DFT results

When an I atom occupying a Se lattice site (I_{Se}) in Cu3 Sb1 Se4 in P4̄3m (site fraction 1/16) is calculated with HISS, the average DOS within approximately ±0.4 eV of the Fermi level is 0.146 states/eV per atom.